DFT results

When the AlMnGe (1 0 0) surface (Pnma) (t<sub>film</sub> = 12.4 Å) is calculated with DFT (PBEsol) (remark: doubtful), the work function Φ is 4.40 eV.